Computed values

* InIr₂Y₅ [#140]: r²SCAN ΔH_f -0.7 eV/atom
* Ba3FeF9 [Pnma]: r2SCAN+U ΔH_f -3.7 eV/atom